Calculated properties

formula  space group  case  functional  computed lowest direct bandgap [eV]
ZnSiN2  I-42d  +3% biaxial strain in the (110) plane  r2SCAN0  5.645
AgIrS2  R3m  in the KIrS2 lattice  HISS  1.901
TlHgRhI6  P312  -  WC  0.970
CuGa3As2Se2  P-4m2  -  N12-SX  1.018